First-principles data

DD-r²SCANH with spin-orbit coupling run on NaGe3P3 (space group Pmc21, orthorhombic) finished: DD-r2SCANH minimum direct gap minus fundamental gap = 0.32 eV
HSE06 hybrid DFT run on LiHoSe2 (space group R-3m, rhombohedral) (remark: 4f levels left out) finished: theoretical band-gap energy = 2.31 eV